DFT (LDA) gives polar orthorhombic (Pca21) ZrO2 with Si on 3.12% of the cation sites and Sn on 3.12% of the cation sites (stress-free, one quasi-random Zr30SiSnO64 cell) a mean static dielectric constant at fixed strain of 25.8, a κ along the long axis a (static, fixed strain) of 21.1, a constant-strain static dielectric constant, b-axis component of 27.8 and an ε33^S (static, polar axis c) of 28.4. HSE06 on r2SCAN+rVV10 geometries predicts that cation-deficient wurtzite Zn0.67Mg0.33O with 4.17% of cation sites vacant to compensate Al on 8.33% of cation sites (stress-free, one quasi-random Zn26Mg16Al4O48 cell, lowest unconstrained path found for polarization reversal in 48 formula units) (remark: not checked against measurements) has a polarisation switching barrier of 18.7 meV per formula unit. DFT-r2SCAN gives a Ga vacancy near the interface of Al2O3 on As-terminated In0.5Ga0.5As(001) (5.4 Å into the In0.5Ga0.5As from interface 1, the upper As-terminated (001) face of In0.5Ga0.5As against Al2O3, at a site bonded to 4 As) (remark: one site in one model; one charge is only metastable; not converged with the cell's size; the same calculation in HSE06 missed its lab check) a thermodynamic charge-state transition energy (-1/-2) from the valence band top of In0.5Ga0.5As of 0.27 eV. LC-ωPBE-D3(BJ)/SMD//B3LYP-D4 gives Si–Si bond scission by OH⁻ in water for the silicon model cluster SiH2(SiH3)–SiH3 (4 further explicit waters, etchant at 1 mol/L, associative path) (remark: this method missed its lab check; the change with temperature is unreliable) a lg(k/s⁻¹) per bond from Eyring theory at 80 °C and c(etchant) = 1 mol/L of 1.1. rev-vdW-DF2 predicts that the reaction AlH2(hfac)* → AlH2* + hfac* on Al/Cu-terminated θ-CuAl2(101) (hfac: hexafluoroacetylacetonate) (remark: this method puts whole depositions too far uphill; the surface itself rearranges) has an energy of reaction with all species adsorbed separately of 0.72 eV. DD-RSH-CAM predicts that F on the O site (FO) in ordered inverse spinel dizinc stannate (P4_122, no. 91) (on the 8d site with 3 Zn + 1 Sn neighbours at a mean 2.04 Å) (remark: this method missed its lab check) has a most positive stable charge of 1 e and a minimum stable charge q_min of 0.00 e. rev-vdW-DF2 predicts that the reaction Al(C2H5)2Cl* → Al(C2H5)2* + Cl* on Al-terminated NiAl(100) has a dTS(Al-Cl), breaking bond of 3.10 Å, a magnitude of the TS imaginary frequency with the slab atoms held fixed of 88 cm⁻¹ and a ΔE_ZPE‡ for the forward reaction of -0.01 eV. r2SCAN ΔSCF on r2SCAN+rVV10 geometries gives an O atom (bonded to 3 Cu of the surface) of the adsorbed product of the step MoO2Cl2 → MoOCl2* + O* on bare Cu(111) (coverage 1.14 per nm²) (remark: not checked against measurements; not fully relaxed in its magnetic state; the product may have lower forms) an O 1s binding energy shift relative to O bonded to Mo in gas-phase MoO2Cl2 (work function of the adsorbate-free surface added) of -4.83 eV, an O 1s BE shift, initial-state part (adsorbate-free surface WF added, reference: O bonded to Mo in gas-phase MoO2Cl2) of -1.47 eV and an O 1s BE shift due to final-state effects, referenced to O bound to Mo in MoO2Cl2 vapor (WF of the adsorbate-free surface added to the BE) of -3.36 eV. LC-ωPBE-D3(BJ)/SMD//B3LYP-D4 predicts that the aqueous cleavage of the Si-O bond of Si(C2H5)(CH3)2-OSiH3 (a cluster model of a silylated oxide or low-k film) by F⁻ (3 further explicit waters, etchant at 1 mol/L, associative path) (remark: this method missed its lab check) has a reactant-complex free energy at 25 °C, referenced to the free reactants of 40.4 kJ mol⁻¹, a ΔG_TS1 relative to the sum of the isolated reactants (Si–F bond making, T = 25 °C) of 99.8 kJ mol⁻¹, a free energy ΔG of the reaction intermediate referenced to infinitely separated reactants (adduct, 25 °C) of 89.5 kJ mol⁻¹, a ΔG_TS2 relative to the free reactants (Si-O breaking, T = 25 °C) of 95.2 kJ mol⁻¹ and a relative Gibbs energy of the post-reaction complex (25 °C, separated reactants as zero) of 62.7 kJ mol⁻¹. r2SCAN+rVV10 gives the etch step (*N)2SiF2 + HCl(g) → (*N)SiClF2 + *NH (HCl breaking the Si-N back bond; once the site has reacted with 1 HF) on (10-10) face of beta-Si3N4 carrying 4.5 NH2 and 4.5 NH groups per square nanometer (1.32 nm² cell) (remark: the saddle covers only a later part of the step) a zero-point correction to the barrier measured from the separated reactants of 0.13 eV. ωB97M-V/C-PCM//B3LYP-D4 predicts that the aqueous oxidation of the Ge-Ge bond of GeH(OH)2-GeH3 (a cluster model of germanium) by ClO⁻ (3 further explicit waters, etchant at 1 mol/L, multistep oxidation) (remark: this method missed its lab check) has a reactant-complex free energy at 25 °C, referenced to the free reactants of 15.2 kJ mol⁻¹, a free energy ΔG of the reaction intermediate referenced to infinitely separated reactants (adduct, 25 °C) of 23.4 kJ mol⁻¹, a Gibbs energy of the second transition state relative to the separated reactants (Ge-O forms, Ge-Ge breaks and O-Cl breaks, 25 °C) of 74.1 kJ/mol and a relative Gibbs energy of the post-reaction complex (25 °C, separated reactants as zero) of -356.9 kJ mol⁻¹. HSE06 ΔSCF on r2SCAN geometries predicts that Si on In's site next to Zn on Ga's site in CuAu-I ordered InGaAs2 (P-4m2) (In and Ga in alternate (001) planes (the real alloy is mostly random), charge 0, atom: Si with 4 As at 2.39 to 2.42 Å, part of the defect) (remark: such values missed their lab check; one k-point can split like atoms by about 0.3 eV; the frozen core may make Si's shifts 10 to 20% too large) has a Si 2p core-level shift with respect to Si_Ga in the +1 charge state of -0.35 eV.